DFT results

Calculations on MoO2Br2 adsorbed on a full inhibitor layer of (dimethylamino)trimethylsilane (bound by SiMe3(NMe2) → SiC5H14N* + ½ H2; 2.0 per nm²), less one molecule per cell, on clean W(110) (1.48 nm² supercell) with transition-state theory on r2SCAN+rVV10 (remark: not checked against measurements; with estimated vibrations) yield an Arrhenius activation energy of molecular desorption at 400 °C of 5.01 eV, a log10(ν_des / s⁻¹) for desorption of the intact molecule at 400 °C of 19.1, a log10 of the molecular desorption rate constant in s⁻¹ at 250 °C of -29.2, a log10 of the molecular desorption rate constant in s⁻¹ at 400 °C of -18.4 and a log10 of the molecular desorption rate constant in s⁻¹ at 550 °C of -11.6.
With transition-state theory on r2SCAN+rVV10, we obtain for H2O adsorbed on a full inhibitor layer of HCOOH (bound by HCOOH + OH* → CHO2* + H2O; 6.7 per nm²) on amorphous HfO2 with 6.7 OH per nm² (1.19 nm² cell) (remark: this method missed its lab check on layers' densities and losses; one patch of a glass that a learned potential made) an Arrhenius activation energy of molecular desorption at 250 °C of 0.67 eV, a log10(ν_des / s⁻¹) for desorption of the intact molecule at 250 °C of 16.6, a log10 of the molecular desorption rate constant in s⁻¹ at 150 °C of 8.5, a log10 of the molecular desorption rate constant in s⁻¹ at 250 °C of 10.1, a log10 of the molecular desorption rate constant in s⁻¹ at 350 °C of 11.1 and a log10 of the molecular desorption rate constant in s⁻¹ at 450 °C of 11.8.
Calculations on tricarbonyl(trimethylenemethane)ruthenium adsorbed on a full inhibitor layer of CF3C2H4SH (bound by CF3C2H4SH → C3H4SF3* + ½ H2; 5.7 per nm²), less one molecule per cell, on clean Ru(0001) (1.57 nm² supercell) with transition-state theory on optB88-vdW//r2SCAN+rVV10 (remark: not checked against measurements; the reference layer relaxed to a lower form; with estimated vibrations) yield an Arrhenius activation energy of molecular desorption at 250 °C of 0.73 eV, a log10 of the molecular desorption rate constant in s⁻¹ at 150 °C of 8.9, a log10 of the molecular desorption rate constant in s⁻¹ at 250 °C of 10.6 and a log10 of the molecular desorption rate constant in s⁻¹ at 350 °C of 11.7.
Calculations on bis(ethylcyclopentadienyl)ruthenium adsorbed on a full inhibitor layer of (tert-butyl)(dimethylamino)dimethylsilane (bound by SiMe2(tBu)(NMe2) + H* → SiC6H15* + C2H7N; 2.1 per nm²), less one molecule per cell, on a-SiO₂ with an OH site density of 4.1 sites/nm² (1.45 nm² supercell) with transition-state theory on r2SCAN+rVV10 (remark: not checked against measurements; one patch of a glass that a learned potential made; the slab has a lower form; with estimated vibrations) yield an Arrhenius activation energy of molecular desorption at 250 °C of 0.79 eV, a log10(ν_des / s⁻¹) for desorption of the intact molecule at 250 °C of 18.2, a log10 of the molecular desorption rate constant in s⁻¹ at 150 °C of 8.8, a log10 of the molecular desorption rate constant in s⁻¹ at 250 °C of 10.6 and a log10 of the molecular desorption rate constant in s⁻¹ at 350 °C of 11.8.
Calculations on RuO4 adsorbed on a full inhibitor layer of hexafluoroacetylacetone (enol) (bound by Hhfac → C5HO2F6* + ½ H2; 2.8 per nm²), less one molecule per cell, on bare (100) face of TiN (1.78 nm² supercell) with transition-state theory on optB88-vdW//r2SCAN+rVV10 (remark: not checked against measurements; its electronic state is in doubt; with estimated vibrations) yield an Arrhenius activation energy of molecular desorption at 250 °C of 6.67 eV, a log10 of the molecular desorption rate constant in s⁻¹ at 150 °C of -61.6, a log10 of the molecular desorption rate constant in s⁻¹ at 250 °C of -46.4 and a log10 of the molecular desorption rate constant in s⁻¹ at 350 °C of -36.1.